DFT results

We ran HSE on LiRb₅O₂Se (P4/mmm, #123) and found that its calculated band gap Eg is 2.05 eV.

When Mn₂MgC (P6₃/mmc, #194) is calculated with r²SCAN, the V/N is 12.8 Å³ per atom.

We ran r²SCAN on CdHg₄Sc₃ (R3̄m, #166) and found that its Sc 3d orbital occupancy per atom is 2.1, its occupied Sc 3d band center relative to the Fermi level is -1.84 eV, its Hg 5d orbital occupancy per atom is 9.9, its occupied Hg 5d band center relative to the Fermi level is -7.93 eV, its Cd 4d orbital occupancy per atom is 10 and its occupied Cd 4d band center relative to the Fermi level is -9.39 eV.

We ran r2SCAN+rVV10 on NbCsSe₃ (Cmc2₁, #36) and found that its density of states effective mass for electrons is 2.0 m_e, its CB effective density of states at 300 K is 6.8e+19 cm⁻³, its energy difference between the first and second conduction bands is 0.79 eV, its effective mass of holes is 0.83 m_e, its hole density-of-states effective mass is 0.80 m_e and its valence-band effective DOS at 300 K is 1.8e+19 cm⁻³.